First-principles data

[DFT-PBEsol] BaPbO3 [Imma], +2.4% biaxial strain in the (001) plane, other dimensions held: energy relative to the unstrained cell = 12.89 meV/atom, mean in-plane stress, positive in tension = 5.115 GPa
[SevenNet-0 (machine-learned potential)] Al8Co3Ir5 [Amm2], +1% biaxial strain in the (100) plane: energy relative to the unstrained cell = 1.162 meV/atom, mean in-plane stress, positive in tension = 1.472 GPa
[DFT-PBEsol] ZnSnSeTe [Pm], -1% biaxial strain in the (001) plane: energy relative to the unstrained cell = 1.436 meV/atom, mean in-plane stress, positive in tension = -0.759 GPa
[DFT-PBE] β′-AgZn [Pm-3m], +2.25% uniaxial strain along [110], other dimensions held (remark: doubtful: the k-mesh, or the interpolation on it, may be too coarse): energy relative to the unstrained cell = 2.975 meV/atom, uniaxial stress, positive in tension = 2.833 GPa
[MACE-MPA-0 (machine-learned potential)] Pb3ZrTi2O9 [P4mm], +2.4% uniaxial strain along [001]: energy relative to the unstrained cell = 0.671 meV/atom, uniaxial stress, positive in tension = 0.633 GPa
[PET-OMAD-S (machine-learned potential)] MoW3Se6Te2, sheet, +2% uniaxial strain in its plane, at right angles to a shortest lattice vector, other dimensions held: energy relative to the unstrained cell = 4.077 meV/atom, uniaxial stress, positive in tension = 2.083 N/m
[PET-OMat-S (machine-learned potential)] tungsten trioxide (WO3) [P-421m], -2% biaxial strain in the (001) plane: energy relative to the unstrained cell = 17.30 meV/atom, mean in-plane stress, positive in tension = -9.538 GPa
[WC] YKS2 [R-3m], +1.5% uniaxial strain along [11-20], other dimensions held: energy relative to the unstrained cell = 1.710 meV/atom, uniaxial stress, positive in tension = 1.427 GPa
[MACE-MPA-0 (machine-learned potential)] rock-salt indium nitride [Fm-3m], +1.6% uniaxial strain along [001], other dimensions held: energy relative to the unstrained cell = 2.622 meV/atom, uniaxial stress, positive in tension = 3.907 GPa
[PET-OMAD-S+D3(BJ) (machine-learned potential)] ZnMgAsCl, isolated sheet, -0.5% biaxial strain in its plane: energy relative to the unstrained cell = 0.468 meV/atom, mean in-plane stress, positive in tension = -0.450 N/m
[MACE-MPA-0 (machine-learned potential)] In2PAs [R3m], -1.2% biaxial strain in the (11-20) plane: energy relative to the unstrained cell = 2.726 meV/atom, mean in-plane stress, positive in tension = -1.300 GPa
[CHGNet 0.3.0 (machine-learned potential)] AlGaP2 [R3m], -3.6% biaxial strain in the (0001) plane: energy relative to the unstrained cell = 14.94 meV/atom, mean in-plane stress, positive in tension = -3.393 GPa
[DFT-PBEsol] TaLaMg2O6 [R-3], +2% biaxial strain in the (0001) plane: energy relative to the unstrained cell = 9.615 meV/atom, mean in-plane stress, positive in tension = 6.142 GPa
[PET-OMAD-S (machine-learned potential)] tetragonal CaTiO3 [I4/mcm], -2% uniaxial strain along [110]: energy relative to the unstrained cell = 3.973 meV/atom, uniaxial stress, positive in tension = -5.913 GPa
[PBE+D3(BJ)] Mo2W2SSe7 [P3m1], -2.4% biaxial strain in the (0001) plane: energy relative to the unstrained cell = 17.61 meV/atom, mean in-plane stress, positive in tension = -6.177 GPa
[PET-MAD-S 1.6+D3(BJ) (machine-learned potential)] Tl2Ga2Se3Te [P3m1], +1.2% uniaxial strain along [11-20]: energy relative to the unstrained cell = 0.662 meV/atom, uniaxial stress, positive in tension = 0.625 GPa